Computed values

[hybrid DFT (HSE06)] orthorhombic MgSn3O4 (Pmm2), ultrathin sheet, 2 layers (remark: doubtful): ionization potential (IP) = 5.18 eV
[DFT-PBE] tetragonal Cd2ZnS3 (I-4m2), (100) surface plane, 8.1 Å film: ionization potential (IP) = 5.97 eV
[DFT (r2SCAN)] rock-salt MgS (Fm-3m), (110) surface, 20.1 Å film: ionization potential (IP) = 5.25 eV
[DFT-PBEsol] trigonal InGa2P2Sb (P3m1), (11-20) surface plane, 4.1 Å film: ionization potential (IP) = 5.35 eV
[RPBE] alpha-lithium oxide, (111) surface plane, 13.2 Å film: ionization potential (IP) = 3.72 eV
[HSE06@PBE] w-boron nitride (P6_3mc), (11-20) surface plane, 5.1 Å film: ionization potential (IP) = 7.48 eV
[DFT-PBE] K2Te (Fm-3m), (111) surface, 14.3 Å film: ionization potential (IP) = 3.52 eV
[DFT (LDA)] monoclinic Sn5ZnO6 (Pm), ultrathin sheet, 1 layer (remark: doubtful): ionization potential (IP) = 5.23 eV